First-principles data

Fr2TaI6 (space group I4/mmm, No. 139)
functional: r2SCAN+rVV10
magnetic moment: 0.11 μB/atom

Sr6PS4 (space group Cmcm, No. 63)
functional: r2SCAN+rVV10
magnetic moment: 0.09 μB/atom

Ni15ZnSn4 (space group P4/mmm, No. 123)
functional: r²SCAN
magnetic moment: 0.12 μB/atom

Ag2F5 (space group C2/c, No. 15)
functional: r²SCAN
magnetic moment: 0.00 μB/atom

Pd3Pt2Cu (space group P4/mmm, No. 123)
functional: r²SCAN
magnetic moment: 0.20 μB/atom

MnPtSnO6 (space group P42nm)
functional: r2SCAN+U
magnetic moment: 0.00 μB/atom

Ta6Mo5Cr (space group Immm)
functional: r²SCAN
magnetic moment: 0.00 μB/atom

CoMoF6 (space group R-3, No. 148)
functional: r2SCAN+U
magnetic moment: 0.12 μB/atom

Tl2MnTe3O12 (space group R-3m, No. 166)
functional: r²SCAN
magnetic moment: 0.00 μB/atom

WFe3Si2 (space group P4/mmm)
functional: r²SCAN
magnetic moment: 0.00 μB/atom

NaOsBr6 (space group C2/c, No. 15)
functional: r2SCAN+rVV10
magnetic moment: 0.00 μB/atom

TlMgRuF6 (space group Cm, No. 8)
functional: r²SCAN
magnetic moment: 0.00 μB/atom

K3Ce2ThS6 (space group C2/m, No. 12)
functional: r2SCAN+rVV10
magnetic moment: 0.00 μB/atom

Fe2PdAl3 (space group P4/mmm, No. 123)
functional: r²SCAN
magnetic moment: 0.00 μB/atom

Rb4NaCu3F12 (space group I4/mmm)
functional: r²SCAN
magnetic moment: 0.00 μB/atom

Cu2FeIrO4 (space group P-3m1)
functional: r2SCAN+U
magnetic moment: 0.00 μB/atom

RbNiFeF6 (space group P312, No. 149)
functional: r2SCAN+U
magnetic moment: 0.33 μB/atom

Sc8PtAl2 (space group Immm)
functional: r²SCAN
magnetic moment: 0.00 μB/atom

Zr5Cu3 (space group P4/mmm, No. 123)
functional: r²SCAN
magnetic moment: 0.10 μB/atom

SrYPuO6 (space group P-31c)
functional: r²SCAN
magnetic moment: 0.11 μB/atom

V6O11F (space group C2, No. 5)
functional: r2SCAN+U
magnetic moment: 0.39 μB/atom

tavorite LiV(PO4)F
functional: r2SCAN+U
magnetic moment: 0.00 μB/atom

Ba2CoIr3O12 (space group C2/m, No. 12)
functional: r2SCAN+U
magnetic moment: 0.05 μB/atom

Li3Mn3RhS8 (space group R-3m, No. 166)
functional: r²SCAN
magnetic moment: 0.23 μB/atom

CrMn (space group Imma, No. 74)
functional: r²SCAN
magnetic moment: 0.00 μB/atom

Ba2CoRuO6 (space group Cm, No. 8)
functional: r2SCAN+U
magnetic moment: 0.37 μB/atom

MgMn2Pt9 (space group P4/mmm, No. 123)
functional: r²SCAN
magnetic moment: 0.00 μB/atom

CoRh3Sb4 (space group Pm, No. 6)
functional: r²SCAN
magnetic moment: 0.00 μB/atom

EuCo9Si2 (space group I41/amd, No. 141)
functional: r²SCAN
magnetic moment: 0.49 μB/atom

BaIn2PaCl8 (space group Pmmm, No. 47)
functional: r2SCAN+rVV10
magnetic moment: 0.00 μB/atom

LaYSi (space group I4/mmm, No. 139)
functional: r²SCAN
magnetic moment: 0.31 μB/atom

Na2PbMnCl6 (space group R3, No. 146)
functional: r2SCAN+U+rVV10
magnetic moment: 0.00 μB/atom